First-principles data

Crystal  Symmetry  measured  Functional  DMC cohesive energy [eV/atom]
Al2AsP  P-4m2  -  diffusion Monte Carlo on cohesion (with LDA's fixed nodes)  4.03
YCl₃  C2/m  cohesive energy 4.64 eV per atom (heats of formation)  diffusion Monte Carlo on cohesion (with LDA's fixed nodes)  4.75
Cs₂K₅O₂Br₃  I4/mmm  -  diffusion Monte Carlo on cohesion (with LDA's fixed nodes)  2.95
Ca3NBr3  P21/m  -  diffusion Monte Carlo on cohesion (with LDA's fixed nodes)  3.99
α-AlF₃  -  cohesive energy 5.35 eV per atom (heats of formation)  diffusion Monte Carlo on cohesion (with LDA's fixed nodes)  5.47
S  R3̄  S (Fddd): cohesive energy 279 kJ/mol, or 2.89 eV per atom (enthalpy of atomization)  diffusion Monte Carlo on cohesion (with LDA's fixed nodes)  2.79
AgGaTe2  I-42d  cohesive energy 2.81 eV per atom (mass spectrometry)  diffusion Monte Carlo on cohesion (with LDA's fixed nodes)  3.01
CaZn₂P₂  P3̄m1  -  diffusion Monte Carlo on cohesion (with LDA's fixed nodes)  2.92
K₂B₁₂H₁₂  Fm3̄  -  diffusion Monte Carlo on cohesion (with LDA's fixed nodes)  4.36
Ca₃PI₃  I4₁32  -  diffusion Monte Carlo on cohesion (with LDA's fixed nodes)  3.62
monoclinic K₂TeBr₆  P2₁/c  -  diffusion Monte Carlo on cohesion (with LDA's fixed nodes)  2.53
SrY₂Te₄  P2/m  -  diffusion Monte Carlo on cohesion (with LDA's fixed nodes)  4.74
SrMg₂Sb₂  P3̄m1  -  diffusion Monte Carlo on cohesion (with LDA's fixed nodes)  2.91
BaAl(BO₃)F₂  P6̄2c  -  diffusion Monte Carlo on cohesion (with LDA's fixed nodes)  6.16
Ba₃P₂O₆  P1̄  -  diffusion Monte Carlo on cohesion (with LDA's fixed nodes)  5.41
(H₃O)I  R3m  -  diffusion Monte Carlo on cohesion (with LDA's fixed nodes)  2.90